First-principles data

Re2Mo2N (#166) | r²SCAN, with independent particles | thin-film extinction coefficient (k) at λ = 365 nm: 3.21 | film refractive index at 365 nm: 4.10
NbNiSbO6 (#113) | r²SCAN+U | mass density: 6.03 g/cm^3 | energy relative to competing phases: 32 meV/atom
BeHgTe2 (#122), carriers: holes | PBEsol, with HSE06's band energies | ρ_acoustic/ρ_total for holes, to the nearest 5%: 10 % | density of states effective mass m*d of holes from HSE06 bands: 0.58 m0
NiKO2 (#59) | r²SCAN+U | mass density: 3.85 g/cm^3 | energy relative to competing phases: 108 meV/atom